DFT results

Ba₂AuP (Fm3̄m, cubic), +0.75% equibiaxial strain in (111) | HSE06 | calculated min. direct gap 1.311 eV
Hf₂Zr₂S₃Se₅ (P3m1, trigonal), -1.5% equibiaxial strain in (0001) | rev-vdW-DF2 | average volume per atom 23.4 Å³/atom
Ta₂Nb₃W (Cm, monoclinic) | WC (remark: doubtful: it includes the strain energy of another functional's geometry) | energy relative to the composition-weighted average of Ta₅W and Nb₅W in their C2/m forms 5.494 meV/atom
chalcostibite CuSbS₂, under 2 GPa | sX-LDA | calculated band gap 1.55 eV [measured: CuSbS2 (Pnma) at ambient pressure: band gap 1.5 eV (approximate)]
RhCu₂Al (P4mm, tetragonal) | PET-OMat-S (machine-learned potential) | frequency of the lowest Γ-point optical mode (negative values denote imaginary frequencies) 143.1 cm-1
LiRbTe (F-43m) | PBEsol | frequency of the lowest Γ-point optical mode (negative values denote imaginary frequencies) 106.0 cm-1 | orientationally averaged electronic relative permittivity εr,∞ 4.193 | static refractive index n(0) averaged over directions 2.048 | birefringence (ne − no) 0.000
CsSeO₄ (P1̄, triclinic) | HSE06 | calculated band gap 5.85 eV
Cr₂SiMoC₄ (P3m1, trigonal) | HSE06 (remark: doubtful) | E_f 0.44 eV/atom
MgTaCo₂ (P4/mmm, tetragonal), -0.8% equibiaxial strain in (001) | r²SCAN+SOC | total magnetic moment per atom 0.33 Bohr magnetons per atom
LiCu3TiS4 (P-43m) | HISS (remark: without LO-TO splitting) | highest optical phonon frequency at Γ 452 cm-1
Ge₃Si₇ (Imm2, orthorhombic) | r²SCAN | me* 0.27 mₑ
Zr4S7Te (R3m), on the lattice of Sn4S7Te | HSE06 | calculated min. direct gap 0.760 eV
quaternary Heusler CrFeCoGe | PBEsol | elastic stiffness coefficient c12 228.1 GPa | elastic stiffness coefficient c44 138.9 GPa | maximum site-projected spin moment 1.659 Bohr magnetons | Poisson's ratio (Hill) 0.374
KTlSeS (Ima2, orthorhombic), +1.5% strain applied along the [010] axis | r²SCAN | calculated band gap 1.63 eV
SrSb₂SnO₆ (R3, rhombohedral), +4.5% [0001] uniaxial strain, lateral dimensions fixed | PBEsol (remark: without LO-TO splitting) | highest optical phonon frequency at Γ 663 cm-1
BaGa₂Se₂Te₂ (Cccm, orthorhombic) | vdW-DF3-opt1 | me* 0.31 mₑ